Computed values

Ge(100)-(2×1):Cl with Cl–Ge–Ge–Cl dimers, surface Ge atom (bonded to Cl and 2 Ge, and to O of the adsorbate; 1.7 Å below the adsorbate-free surface's top heavy atom) beside reacted RuO4 (inserted into a surface bond), adsorption density 0.78 nm⁻²
functional: PBEsol ΔSCF on r2SCAN+rVV10 geometries
remark: its lab check passed, but had no case like this; a 3p hole stands in for the 3d one; other products may be lower
EB(Ge 3d5/2) (adsorbate-free surface E_vac = 0, calibrated to one experimental line): 36.24 eV
binding energy offset of the germanium 3d5/2 photoemission peak from the substrate's own peak: 1.04 eV